First-principles data

IrSi4O10 (P4/ncc); rVV10; formation energy: -2.3 eV/atom